First-principles data

[r²SCAN ΔSCF on r²SCAN+rVV10 geometries] α-cristobalite SiO2(101) with 4.9 single silanols per nm², C atom (in a molecule with no bond to the surface; bonded to 2 H, C and Si) of intact adsorbed Si(nPr)(OMe)3, coverage 0.61 per nm² (remark: its lab check passed, but had no case like this): C 1s BE (vs. E_vac of the adsorbate-free surface, one-point calibration to experiment) = 290.55 eV
[r²SCAN ΔSCF on r²SCAN+rVV10 geometries] hydroxylated anatase TiO2(001), with 4.7 terminal OH per nm², C atom (in C4H8O; bonded to H, O and C, and to O of the surface) of reacted butanal (turned into C4H9O2 (with OH from the slab, on Ti)), coverage 0.78 per nm² (remark: the real surface's full reconstruction is left out; other products may be lower): C 1s BE (vs. E_vac of the adsorbate-free surface, one-point calibration to experiment) = 293.26 eV
[HSE06 ΔSCF on r²SCAN+rVV10 geometries] pristine (0001) facet of β-phase Si3N4, C atom (in CH3; bonded to 3 H, and to Si of the surface; one of 2 alike) of reacted AlMe2(OiPr) (split into Al (on N), 2 × CH3 (on Si) and C3H7O (on Si)), coverage 0.67 per nm² (remark: its lab check passed, but had no case like this; the surface is metastable, as it has a lower form; other products may be lower): C 1s BE (vs. E_vac of the adsorbate-free surface, one-point calibration to experiment) = 289.51 eV
[PBEsol ΔSCF on r²SCAN+rVV10 geometries] pristine W(110), C atom (bonded to H and 2 C, and to 2 W of the surface; one of 3 alike) of intact adsorbed HfCp(NMe2)3, coverage 0.88 per nm² (remark: its lab check passed, but had no case like this; partly dissociated, with a bond stretched by over 18%): C 1s core-level binding energy relative to EF (calibrated against one experimental peak) = 284.36 eV
[HSE06 ΔSCF on r²SCAN+rVV10 geometries] α-Al2O3(0001) with mixed termination after chlorination, 5.1 terminal Cl and 5.1 bridging OH per square nanometre, C atom (in C6H18N3Zr; bonded to 3 H and N; one of 6 alike) of the adsorbed product of the step O-H* + Zr(NMe2)4 → O-Zr(NMe2)3* + HNMe2, coverage 0.73 per nm² (remark: its lab check passed, but had no case like this; the product may have lower forms): C 1s BE (vs. E_vac of the adsorbate-free surface, one-point calibration to experiment) = 292.43 eV
[HSE06 ΔSCF on r²SCAN+rVV10 geometries] OH-terminated m-ZrO2(-111) (4.5 bridging OH nm⁻²), C atom (bonded to 3 H and N; one of 8 alike) of intact adsorbed Hf(NMe2)4, coverage 0.75 per nm² (remark: its lab check passed, but had no case like this; a bond of the surface opens): C 1s BE (vs. E_vac of the adsorbate-free surface, one-point calibration to experiment) = 289.87 eV